First-principles data

We ran r2SCAN on KCu$_{2}$VS$_{4}$ (Ama2) and found that its average on-site force constant of K is 13 N/m, its average on-site force constant of Cu is 100 N/m, its average on-site force constant of V is 383 N/m and its average on-site force constant of S is 154 N/m.

When beta-B$_{2}$O$_{3}$ is calculated with r2SCAN, the average on-site force constant of B is 523 N/m and the average on-site force constant of O is 477 N/m.